Calculated properties

tetragonal HfNb2Mo (P4/mmm), (110) slab, 4.6 Å thick by PBEsol => calculated E_g 0.00 eV
tetragonal Pd6ZnSi (I4/mmm), (100) slab, 10.1 Å thick by r2SCAN => calculated E_g 0.00 eV
La2Fe2P2N (C2/m), (110) surface, 3.5 Å film by PBEsol => calculated E_g 0.00 eV
simple cubic Po, (001) slab, 9.9 Å thick by r2SCAN+SOC => calculated E_g 0.00 eV; vs measured: bulk Po (Pm-3m): band gap 0 eV (metallic, no gap)
monoclinic Ca2PbBr6 (C2/m), two-dimensional crystal, 2-layer by HSE06+D3 => calculated E_g 4.45 eV
HgSn3SbAs (P21/m), (001) surface, 8.9 Å film by HSE06 => calculated E_g 0.00 eV
Ti2PdN (R-3m), (11-20) surface, 5.9 Å film by HSE06 => calculated E_g 0.00 eV
monoclinic K2PdCd2Cl8 (C2/m) by B1WC => calculated E_g 3.26 eV
rhombohedral Al2B4N5P (R3) by HSE06+D3 => calculated E_g 2.80 eV
rhombohedral YLuO3 (R-3), (0001) slab, 9.9 Å thick by HSE06 => calculated E_g 3.53 eV
orthorhombic AgNi2Cu2 (Fmm2) by PBEsol => calculated E_g 0.00 eV
monoclinic InGaB4As6 (Cm) by HSE06 => calculated E_g 0.95 eV
HBiSe2O6 (Cc), sheet, 2 layers by HSEsol+SOC => calculated E_g 3.96 eV
cubic Ni6In2N (Fm-3m), (111) slab, 4.3 Å thick by PBEsol+DMFT => calculated E_g 0.00 eV
monoclinic Ag2PbBr4 (C2/m), (010) slab, 11.2 Å thick by HISS => calculated E_g 3.22 eV
hexagonal Pt2Ag7 (P-62m) by vdW-DF3-opt1 => calculated E_g 0.00 eV
CdAl4Sb2As2Se (Pm) by HSE06 => calculated E_g 1.39 eV
MoIr, (110) thin film, ~10 Å thick ({100} of the parent cubic lattice), outermost Ir replaced by Cu by HSE06 => calculated E_g 0.00 eV
orthorhombic Ni4ZnO5 (Immm), (001) slab, 7.3 Å thick by HSE06 (remark: not the ground state; doubtful) => calculated E_g 1.26 eV
tetragonal Mg3IrAu2 (P4/mmm), (101) slab, 15.0 Å thick by r2SCAN+SOC => calculated E_g 0.00 eV
monoclinic Pb4Cd2S3Se3 (C2/m), (010) slab, 12.4 Å thick by r2SCAN => calculated E_g 1.42 eV
triclinic In2Al3GaAs4Sb2 (P1) by optB88-vdW => calculated E_g 0.48 eV
monoclinic ScOF (P2_1/c), (010) slab, 5.1 Å thick by HSE03 => calculated E_g 3.30 eV
tetragonal TiNiAl2 (P4/mmm), (110) slab, 10.0 Å thick by MS1 => calculated E_g 0.00 eV